RPBE ΔSCF on r2SCAN+rVV10 geometries gives a C atom (in CO; bonded to O, and to 3 Pt of the surface) of the adsorbed product of the step Mo(CO)6 → Mo(CO)5* + CO* on bare Pt(111) (coverage 0.94 per nm²) (remark: its lab check passed, but had no case like this; the program warned about the relaxation's electronic state; the product may have lower forms) a core-level C 1s binding energy (from the Fermi level, calibrated to one measured line) of 285.67 eV.
r2SCAN-D4//ωB97X-D3(BJ) predicts that the gas-phase dissociative electron attachment e⁻ + AlMe(NH2) → AlMe + NH2⁻ (remark: not checked against measurements) has a thermochemical threshold energy at 0 K of 2.61 eV.
rev-vdW-DF2 predicts that tBuOH adsorbed on bare C54-TiSi2(001) (not dissociated, surface concentration 0.64E14 cm-2) (remark: not checked against measurements; the thin slab distorts; the surface is metastable, as it has a lower form) has an adsorption energy (negative if bound) of -1.20 eV.
r2SCAN+rVV10 predicts that an adatom of H on free-standing monolayer WSe2 (2H) under 2% biaxial tension has a most stable charge with Fermi level in mid gap of 1 e.
DFT-r2SCAN gives an O atom (bonded to 3 Ga; 2.85 Å from the defect) at an O vacancy (charge 0; the missing O was bonded to 1 In, 1 Ga and 2 Zn; nearest metals Ga at 1.7 Å, In at 1.8 Å, Zn at 2.5 Å, Zn at 2.6 Å and Ga at 3.4 Å) in a-InGaZnO4 cooled at a rate of 270 × 10¹² K/s (remark: not checked against measurements; a learned potential made the glass; with the core hole its sign may differ) an initial-state O 1s binding-energy shift (relative to its element's mean in the defect-free film) of 0.62 eV and an initial-state O 1s binding-energy shift (relative to the same atom without the defect) of -0.13 eV.
r2SCAN+rVV10 gives wz-GaN with a cation-site Y concentration of 33.3% ((0001) epitaxial film, -1% biaxial strain, alloy modeled by one Ga32Y16N48 SQS) (remark: not checked against measurements) an electromechanical coupling kt² of 8.5 %.
RPBE on r2SCAN geometries predicts that As on W's site at the coherent twin boundary on (112) in tungsten [Im-3m] (remark: not checked against measurements) has a segregation energy (on the site nearest the fault plane, negative if bound) of -0.148 eV and a segregation energy (on the lowest site near the fault, negative if bound) of -0.528 eV.
DFT-PBEsol predicts that the Al adatom on the Al-terminated D0_22 Al3Nb(101) surface (without reconstruction, thermodynamically most stable termination) (remark: the same calculation in r2SCAN missed its lab check on pure metals' adatoms; this ideal face wouldn't be stable in equilibrium) has a migration barrier (along [010]) of 0.57 eV, an activation energy of diffusion, formation plus migration (along [010], stoichiometric crystal at 300 °C) of 0.94 eV, a migration barrier (across [010]) of 0.65 eV and an activation energy of diffusion, formation plus migration (across [010], stoichiometric crystal at 300 °C) of 1.02 eV.
ωB97M(2)//PBE0-D3(BJ) gives the gas-phase reaction Ga(iPr-amd)3 → Ga(iPr-amd)2 + iPr-amd (iPr-amd: N,N'-diisopropylacetamidinato) (remark: not checked against measurements) a bond dissociation enthalpy at 298 K of 368.6 kJ/mol.
r2SCAN+rVV10 gives a single Cd adatom on suspended graphene with a six-atom vacancy formed by removing one hexagonal ring (adsorption minimum, periodically repeated 66-atom sheet) a work function (on the atom's side) of 4.58 eV.
r2SCAN+rVV10//rev-vdW-DF2 gives CCHCH2CCCHC* → CHCCCH2CHC* + C* on Ir(111) (remark: the same calculation in rev-vdW-DF2 missed its lab check) an activation barrier from the adsorbed reactant of 1.51 eV.
B3LYP-D4/C-PCM with no outer waters predicts that [VO2(H3SiO4)(OH)]⁻(aq) (tetrahedral, singlet, ligand bound by 1 O, protonated at O ×3; ligand, in any protonation state: silicate) has a highest harmonic wavenumber of 3813 cm-1.
CCSD(T)//ωB97X-D3(BJ) predicts that the gas-phase dissociative electron attachment e⁻ + NEt3 → CH3CH2N(CH2CH2)CH2CH3⁻ + H (parent molecule: triethylamine) (remark: not checked against measurements) has a thermochemical threshold energy at 0 K of 3.93 eV.
HSE06 on r2SCAN+rVV10 geometries predicts that P21/c monoclinic ZrO2 with 3.12% Y and 3.12% Sc cation-site substitution and 1.56% compensating O-site vacancies (fully relaxed Zr30YScO63 supercell, one special quasi-random structure) (remark: not checked against measurements) has a highest filled level relative to the polar Pca21 phase's (aligned at the anions) of -0.02 eV and a lowest empty level relative to the polar Pca21 phase's (aligned at the anions) of 0.15 eV.
r2SCAN-D4//ωB97X-D3(BJ) gives the gas-phase ion-pair formation e⁻ + SiH2Me → SiH2⁻ + CH3⁺ + e⁻ (remark: not checked against measurements) a thermochemical threshold energy at 0 K of 11.70 eV.
harmonic transition-state theory on RPBE//rev-vdW-DF2 gives the reaction H2* + F* → HF* + H* on Ru/Si-terminated CsCl-type RuSi(110) a log10 of the forward rate constant in s⁻¹ (200 °C, per site at unit coverages) of 1.9, a log10 of the forward rate constant in s⁻¹ (300 °C, per site at unit coverages) of 3.7, a log10 of the forward rate constant in s⁻¹ (400 °C, per site at unit coverages) of 5.0 and a log10 of the backward rate constant in s⁻¹ (300 °C, per site at unit coverages) of 7.3.